Computed values

crystal; system; method; remark; result
polar orthorhombic (Pca21) ZrO2 with La on 12.5% of the cation sites and Nb on 12.5% of the cation sites; stress-free, one quasi-random Zr24La4Nb4O64 cell, single domain, axis 1 the long one and 3 along the polarization as counted from fluorite; LDA; not checked against measurements; "elastic stiffness constant C11 278 GPa; elastic stiffness constant C22 359 GPa; elastic stiffness constant C33 347 GPa; elastic stiffness constant C23 131 GPa; elastic stiffness constant C13 93 GPa; elastic stiffness constant C12 118 GPa"
wurtzite-type AlN with neodymium substituted on 33.3% of the cation sites; stress-free, one quasi-random Al32Nd16N48 cell, single domain; r2SCAN+rVV10; not checked against measurements; "elastic stiffness constant C11 220 GPa; elastic stiffness constant C12 117 GPa; elastic stiffness constant C13 108 GPa; elastic stiffness constant C33 239 GPa; elastic stiffness constant C44 53 GPa"
polar orthorhombic (Pca21) Hf0.5Zr0.5O2 with La on 12.5% of the cation sites and W on 6.25% of the cation sites; stress-free, one quasi-random Hf13Zr13La4W2O64 cell, single domain, axis 1 the long one and 3 along the polarization as counted from fluorite; HSE; not checked against measurements; "elastic stiffness constant C11 182 GPa; elastic stiffness constant C22 337 GPa; elastic stiffness constant C33 324 GPa; elastic stiffness constant C23 115 GPa; elastic stiffness constant C13 49 GPa; elastic stiffness constant C12 87 GPa"
wurtzite-type AlN with gadolinium substituted on 33.3% of the cation sites; (0001) film at +1% biaxial strain, one quasi-random Al32Gd16N48 cell, single domain; GGA-PBEsol; not checked against measurements; "elastic stiffness constant C11 229 GPa; elastic stiffness constant C12 119 GPa; elastic stiffness constant C13 113 GPa; elastic stiffness constant C33 210 GPa; elastic stiffness constant C44 71 GPa"
Mg-substituted polar orthorhombic Hf0.5Zr0.5O2 with Mg on 3.12% of cation sites and 1.56% of the O sites vacant to compensate it; (001) film at 0% biaxial strain, one quasi-random Zr16Hf15MgO63 cell, single domain, axis 1 the long one and 3 along the polarization as counted from fluorite; r²SCAN; not checked against measurements; "elastic stiffness constant C11 351 GPa; elastic stiffness constant C22 388 GPa; elastic stiffness constant C33 391 GPa; elastic stiffness constant C23 127 GPa; elastic stiffness constant C13 104 GPa; elastic stiffness constant C12 134 GPa"
o-HfO2:Zr (Pca2₁, 50% of cations) with the dopants filling successive neighbouring cation planes stacked along [010]; stress-free, Hf16Zr16O64 cell, single domain, axis 1 the long one and 3 along the polarization as counted from fluorite; r²SCAN; not checked against measurements; "elastic stiffness constant C11 373 GPa; elastic stiffness constant C22 404 GPa; elastic stiffness constant C33 396 GPa; elastic stiffness constant C23 130 GPa; elastic stiffness constant C13 108 GPa; elastic stiffness constant C12 143 GPa"
Zn-Zr co-doped wurtzite GaN with 4.17% Zn and 4.17% Zr on the cation sites; stress-free, one quasi-random Ga44Zn2Zr2N48 cell, single domain; r2SCAN+rVV10; not checked against measurements; "elastic stiffness constant C11 344 GPa; elastic stiffness constant C12 138 GPa; elastic stiffness constant C13 105 GPa; elastic stiffness constant C33 370 GPa; elastic stiffness constant C44 90 GPa"
polar orthorhombic (Pca21) HfO2 with Ca on 3.12% of the cation sites and Nb on 6.25% of the cation sites; stress-free, one quasi-random Hf29Nb2CaO64 cell, single domain, axis 1 the long one and 3 along the polarization as counted from fluorite; GGA-PBEsol; not checked against measurements; "elastic stiffness constant C11 376 GPa; elastic stiffness constant C22 387 GPa; elastic stiffness constant C33 377 GPa; elastic stiffness constant C23 128 GPa; elastic stiffness constant C13 114 GPa; elastic stiffness constant C12 147 GPa"
wurtzite Ga0.75Sc0.25N with O on 12.5% of the anion sites and compensating vacancies on 4.17% of the cation sites; stress-free, one quasi-random Ga34Sc12N42O6 cell, single domain; GGA-PBEsol; not checked against measurements; "elastic stiffness constant C11 258 GPa; elastic stiffness constant C12 126 GPa; elastic stiffness constant C13 101 GPa; elastic stiffness constant C33 228 GPa; elastic stiffness constant C44 71 GPa"
wurtzite-type AlN with ytterbium substituted on 33.3% of the cation sites; stress-free, one quasi-random Al32Yb16N48 cell, single domain; LDA; not checked against measurements; "elastic stiffness constant C11 275 GPa; elastic stiffness constant C12 144 GPa; elastic stiffness constant C13 133 GPa; elastic stiffness constant C33 217 GPa; elastic stiffness constant C44 84 GPa"
wurtzite AlN with La on 25% of the cation sites, with the dopants confined to every second basal plane; stress-free, Al36La12N48 cell, single domain; r2SCAN+rVV10; not checked against measurements; "elastic stiffness constant C11 234 GPa; elastic stiffness constant C12 112 GPa; elastic stiffness constant C13 94 GPa; elastic stiffness constant C33 275 GPa; elastic stiffness constant C44 29 GPa"
polar orthorhombic ZrO2 (space group 29) with a cation-site Ge fraction of 6.25%; stress-free, one quasi-random Zr30Ge2O64 cell, single domain, axis 1 the long one and 3 along the polarization as counted from fluorite; HSE; not checked against measurements; "elastic stiffness constant C11 267 GPa; elastic stiffness constant C22 382 GPa; elastic stiffness constant C33 388 GPa; elastic stiffness constant C23 133 GPa; elastic stiffness constant C13 76 GPa; elastic stiffness constant C12 106 GPa"